DFT results

Cr2O3 (chromium(III) oxide) (#224) was studied in r2SCAN+U, where its mass per unit volume equals 4.98 g/cm³ and its formation energy with respect to competing phases equals 459 meV per atom. Experiment gives Cr2O3 (corundum, R-3c) a density of 5.21 g/cm³.